formula & space group & case & functional & remark & result \\
\hline
cubic RhAl & Pm$\bar{3}$m, No. 221 & V_Rh–H complex, H next to 1 Rh and 4 Al & r2SCAN & - & QTAIM atomic charge q(H) -0.49 e; H Bader volume 5.7 Å³ \\
an extra H atom in amorphous Ta4N5 & - & in one cell, at the most stable site, with nearby atoms Ta 1.89, Ta 1.89, Ta 2.02, N 2.12 Å away & r2SCAN & a learned potential made the glass & atoms-in-molecules (AIM) net charge on the H atom -0.55 e; approximate partial volume of H 1.2 Å³; maximum host-atom displacement d$_{max}$ (found for nitrogen) 0.08 angstrom \\
H_O (one H on an O site) in amorphous In-Ga-Zn oxide with In:Ga:Zn = 1:4:1 & - & charge 0, with H bonded to In at 1.83 Å, and 2.69 Å from the nearest O & r2SCAN & a learned potential made the glass & net charge on H by Bader partitioning -0.46 e \\
cubic Cu & Fm$\bar{3}$m, No. 225 & interstitial H (H$_\text{i}$) diffusion, at the highest saddle for diffusion in three dimensions, H next to 3 Cu & r2SCAN & - & QTAIM atomic charge q(H) -0.24 e; H Bader volume 3.1 Å³ \\
H_O (one H on an O site) in amorphous In-Ga-Zn oxide with In:Ga:Zn = 3:2:1 & - & charge 0, with H bonded to Ga at 1.76 Å, In at 1.84 Å, and 2.30 Å from the nearest O & r2SCAN & a learned potential made the glass & net charge on H by Bader partitioning -0.46 e \\
interstitial H in amorphous In-Ga oxide (In:Ga = 1:2) & - & charge 0, with H bonded to Ga at 2.11 Å, and 2.28 Å from the nearest O & r2SCAN & a learned potential made the glass & net charge on H by Bader partitioning -0.05 e \\
hexagonal Ta$_{2}$AlC & P6$_{3}$/mmc, No. 194 & V_Ta–H complex, H next to 1 Al and 2 Ta & r2SCAN & - & QTAIM atomic charge q(H) -0.79 e; H Bader volume 7.1 Å³ \\
hexagonal SiC & P6$_{3}$mc, No. 186 & (0001) cleavage with H occupying interstitial sites on the fracture plane, 4H polytype, 12.2 H per nm² or 1 per primitive cell of the plane, neutral cell, cut between atomic planes 1.89 Å apart, with Si outermost on one side and C on the other, with H on the relaxed surface after cleaving, on the side cut with C outermost & r2SCAN & - & QTAIM atomic charge q(H) 0.01 e; shortest hydrogen-carbon distance 1.101 angstrom; height of hydrogen relative to the outermost substrate atom 1.10 angstrom; μ(H) 0.00 μB \\
Ta2C & P-3m1 & interstitial H, another low site, H next to 6 Ta and 2 C, 2.17 Å from the nearest ideal Ta site & r2SCAN & - & QTAIM atomic charge q(H) -0.61 e; H Bader volume 4.6 Å³ \\
interstitial H in amorphous Ga-Zn oxide (Ga:Zn = 1:1) & - & charge 0, with H bonded to Zn at 1.77 Å, Zn at 1.87 Å, and 2.51 Å from the nearest O & r2SCAN & a learned potential made the glass & net charge on H by Bader partitioning -0.19 e \\
H_O (one H on an O site) in amorphous In-Ga-Zn oxide with In:Ga:Zn = 2:3:1 & - & charge 0, with H bonded to Ga at 1.63 Å, In at 2.07 Å, and 2.61 Å from the nearest O & r2SCAN & a learned potential made the glass & net charge on H by Bader partitioning -0.44 e \\
cubic TiN & Fm$\bar{3}$m, No. 225 & interstitial H (H$_\text{i}$) diffusion, at the highest saddle for diffusion in three dimensions, H next to 1 N & r2SCAN & - & QTAIM atomic charge q(H) -0.14 e; H Bader volume 2.6 Å³ \\
an extra H atom in amorphous TiSi & - & in one cell, at the highest saddle of the easiest endless path, with nearby atoms Si 1.72, Ti 1.78, Ti 1.80 Å away & r2SCAN & a learned potential made the glass & atoms-in-molecules (AIM) net charge on the H atom -0.75 e; approximate partial volume of H 3.7 Å³; maximum host-atom displacement d$_{max}$ (found for silicon) 0.30 angstrom \\
cubic Ir & Fm$\bar{3}$m, No. 225 & (111) cleavage with H occupying interstitial sites on the fracture plane, 3.91 H per nm² or 1 per 4 primitive cells of the plane, neutral cell, cut between atomic planes 2.22 Å apart, with H in the crystal before cleaving & r2SCAN & - & QTAIM atomic charge q(H) -0.01 e; shortest hydrogen-iridium distance 1.965 angstrom; length increase ΔL perpendicular to the sheet 0.09 angstrom \\
amorphous InGaZnO$_{4}$ containing an H_i defect & - & charge 0, with H bonded to Zn at 1.61 Å, In at 1.98 Å, and 2.42 Å from the nearest O & r2SCAN & a learned potential made the glass & net charge on H by Bader partitioning -0.27 e \\
H_O (one H on an O site) in amorphous In-Ga-Zn oxide with In:Ga:Zn = 2:1:2 & - & charge 0, with H bonded to Ga at 1.66 Å, Zn at 1.68 Å, and 2.79 Å from the nearest O & r2SCAN & a learned potential made the glass & net charge on H by Bader partitioning -0.47 e \\
cubic PtAl$_{2}$ & Fm$\bar{3}$m, No. 225 & interstitial H (H$_\text{i}$) diffusion, at the highest saddle for diffusion in three dimensions, H next to 2 Al and 2 Pt & r2SCAN & - & QTAIM atomic charge q(H) -0.51 e; H Bader volume 5.5 Å³ \\
interstitial H in amorphous In-Ga-Zn oxide (In:Ga:Zn = 1:1:4) & - & charge 0, with H bonded to Zn at 1.77 Å, Zn at 2.02 Å, In at 2.41 Å, and 2.36 Å from the nearest O & r2SCAN & a learned potential made the glass & net charge on H by Bader partitioning -0.28 e \\
AuAl2 & Fm-3m & interstitial H, most stable site, H next to 1 Au and 2 Al & r2SCAN & - & QTAIM atomic charge q(H) -0.61 e; H Bader volume 6.6 Å³ \\
cubic ZnTe & F$\bar{4}$3m, No. 216 & H interstitial at the (111) coherent twin boundary, a rotation twin, charge +1 & r2SCAN & - & Bader charge of H at the lowest-energy site in the fault -0.24 e; d$_{NN}$(H), lowest-energy fault site 1.687 angstrom; Q$_{Bader}$(H), far from the fault -0.24 e; shortest interatomic distance to H at a site far from the fault 1.685 angstrom \\
H_O (one H on an O site) in amorphous In-Ga-Zn oxide with In:Ga:Zn = 4:2:3 & - & charge 0, with H bonded to Ga at 1.68 Å, Zn at 1.91 Å, and 2.64 Å from the nearest O & r2SCAN & a learned potential made the glass & net charge on H by Bader partitioning -0.44 e \\
trigonal V$_{2}$N & P$\bar{3}$1m, No. 162 & interstitial H (H$_\text{i}$) diffusion, at the highest saddle for diffusion within the (001) plane, H next to 3 V & r2SCAN & - & QTAIM atomic charge q(H) -0.59 e; H Bader volume 4.2 Å³ \\
W2C & P-31m & interstitial H, another low site, H next to 6 W and 2 C, 2.10 Å from the nearest ideal W site & r2SCAN & - & QTAIM atomic charge q(H) -0.44 e; H Bader volume 3.6 Å³ \\
a-In-Ga-Zn-O (In:Ga:Zn = 3:1:2) containing an H_i defect & - & charge 0, with H bonded to In at 2.40 Å, and 2.40 Å from the nearest O & r2SCAN & a learned potential made the glass & net charge on H by Bader partitioning -0.04 e \\